PET-OMat-S+D3(BJ) (machine-learned potential) gives Va_Zn^{0} in rhombohedral ZnSnN2 (zinc tin nitride) [R3m, #160] (relative to the pure elements, supercell of 28 atoms) an E_form of 4.64 eV.
MACE-MPA-0 (machine-learned potential) gives a neutral Mo vacancy (next to 9 Al and 3 Cu) in TaMo2CuAl7 [Cm] (33-atom cell, from the pure elements) an E_form of 0.78 eV.
PET-OMAD-S (machine-learned potential) gives Va_Cd^{0} (site 6 of 6) in monoclinic Cd3SeTe2 [Pm, #6] (relative to the pure elements, supercell of 24 atoms) an E_form of 2.61 eV.
LDA predicts that Va_Li^{0} (14-fold site) in monoclinic LiH2N [C2, #5] (relative to the pure elements, supercell of 32 atoms) (remark: doubtful: it includes the strain energy of another functional's geometry) has an E_form of 3.63 eV.
LDA gives Se_Mo^{0} in trigonal MoTiSe2Te2 [P3m1, #156] (relative to the pure elements, supercell of 24 atoms) (remark: doubtful: it includes the strain energy of another functional's geometry) an E_form of 3.63 eV.
PBE+D3 gives Va_Se^{0} (site 2 of 7) in trigonal Ga8Se7S [P3m1, #156] (relative to the pure elements, supercell of 48 atoms) (remark: doubtful: it includes the strain energy of another functional's geometry) an E_form of 2.71 eV.
LDA gives Te_Sn^{0} in rhombohedral SnPbSTe [R3m, #160] (relative to the pure elements, supercell of 28 atoms) (remark: doubtful: it includes the strain energy of another functional's geometry) an E_form of 1.50 eV.
r²SCAN predicts that Va_Ge^{0} in monoclinic SnGeO4 [P2/c, #13] (relative to the pure elements, supercell of 24 atoms) has an E_form of 12.07 eV.
PW91 predicts that Va_Zn^{0} in tetragonal ZnO (zinc(II) oxide) [I4/mmm, #139] (biaxially strained by -0.8% in the (001) plane, supercell of 32 atoms, zinc-rich) (remark: doubtful: it includes the strain energy of another functional's geometry) has an E_form of 4.23 eV.
LDA gives a neutral H interstitial in PdPTe [Cm] (24-atom cell, from the pure elements) an E_form of 0.11 eV.
PET-OMAD-S (machine-learned potential) gives Se_S^{0} (site 2 of 3) in trigonal Cd4S3Se [P3m1, #156] (relative to the pure elements, supercell of 32 atoms) an E_form of 0.16 eV.
MACE-MPA-0 (machine-learned potential) predicts that Va_Hf^{0} in anatase hafnia (30-atom simulation cell, Hf-rich chemical potentials) has an E_form of 16.39 eV.
PBEsol predicts that Nb_Ta^{0} in orthorhombic intermetallic TaNbAl6 [Cmmm, #65] (32-atom supercell at -0.75% (010) epitaxial strain ({001} in tetragonal indexing), pure-element chemical potentials) has an E_form of -0.44 eV.
PET-OMat-S (machine-learned potential) predicts that a neutral Se vacancy in HfSSe [P3m1] (under +1.5% of biaxial strain in the (0001) plane, 27-atom cell, from the pure elements) (remark: doubtful: it includes the strain energy of another functional's geometry) has an E_form of 2.77 eV.
MACE-MPA-0 (machine-learned potential) predicts that Cu_i^{0} in monoclinic Ga5AlN6 (gallium aluminum nitride) [Cm, #8] (relative to the pure elements, supercell of 36 atoms) has an E_form of 4.35 eV.
PBE gives Va_Co^{0} in orthorhombic MnCoF4 (manganese cobalt fluoride) [Cmm2, #35] (relative to the pure elements, supercell of 24 atoms) (remark: doubtful) an E_form of 0.52 eV.